Task: estimate the r2SCAN+rVV10 result for C6H18Cr2N12 (space group R-3) (+1.6% uniaxial strain along [1-100], other dimensions held).
Answer: mean distance to the nearest neighbour 1.122 Å, shortest distance from C to its first shell of neighbours 1.164 Å and longest distance from C to its first shell of neighbours 1.164 Å

Task: estimate the MS2 result for SnWO₅ (space group C2) (+2% uniaxial strain along [010]).
Answer: mean electron effective mass 1.34 electron masses

Task: estimate the SCAN result for monteponite (CdO) (-3% uniaxial strain along [001]).
Answer: density of states within about 0.2 eV of the Fermi level 0.064 states/eV per atom, energy relative to the unstrained cell 5.761 meV/atom and uniaxial stress, positive in tension -4.853 GPa

Task: estimate the PET-OMAD-S (machine-learned potential) result for WC-type RuB (-1.6% uniaxial strain along [11-20]).
Answer: energy relative to the unstrained cell 3.556 meV/atom and uniaxial stress, positive in tension -7.148 GPa

Q: What does PBEsol give for InAl₃P₂As₂ (space group R3m)?
A: The volume is 22.9 Å³ per atom.

Task: estimate the mBEEF result for Sc₉Al₃N₂ (space group P3̄m1) (+3% biaxial strain in the (0001) plane).
Answer: density of states within about 0.4 eV of the Fermi level 0.812 states/eV per atom

Task: estimate the LDA result for Ba₂PdSe (space group R3̄m).
Answer: formation energy -1.24 eV per atom

Task: estimate the r²SCAN result for SrSbO₃ (space group C2/m) (on the lattice of SrBiO3).
Answer: median energy of the optical transitions 5.685 eV